| Compound | Space group | Case | Theory | Remark | A_iso(⁶⁹Ga) [MHz] | Ga-69 dipolar hyperfine constant A_dip (A∥ = A_iso + 2A_dip) [MHz] |
|---|---|---|---|---|---|---|
| hexagonal GaN | - | Si replacing Ga adjacent to a vacant Ga site (SiGa–VGa), charge 0, spin 1, about C1 symmetry, nucleus: Ga with 4 N at 1.91 to 1.99 Å, 5.15 Å from the atom with the most spin | PBEsol on HSE06 geometries | the ground state is unsure; the isotropic part lacks core polarization | -43.9 | 0.56 |
| beta-Ga₂O₃ | C2/m, #12 | native O interstitial adjacent to a native O interstitial (Oᵢ–Oᵢ), charge -1, spin 1/2, about Ci symmetry, nucleus: Ga with 6 O at 1.93 to 2.13 Å, 2.6 Å from the atom with the most spin, mean of 2 alike | r²SCAN on HSE06 geometries | this charge is never the stable one; the isotropic part lacks core polarization; in a test radical the isotropic part was over 25% off the all-electron value | -5.06 | 0.85 |